Simulation summary

We ran r2SCAN ΔSCF on r2SCAN+rVV10 geometries on a C atom (in C3H9Si; bonded to 3 H and Si; one of 3 alike) of reacted SiHMe3 (split into C3H9Si (on O) and H (on Si)) on dehydrated a-SiO2 surface carrying free OH groups (1.4 per nm²) alongside strained, exposed Si atoms (surface coverage 0.69 nm⁻²) (remark: its lab check passed, but had no case like this; one small patch, and a learned potential made the glass; the surface is metastable, as it has a lower form; other products may be lower) and found that its BE(C 1s) relative to E_vac of the surface prior to adsorption (single-line experimental calibration) is 289.64 eV.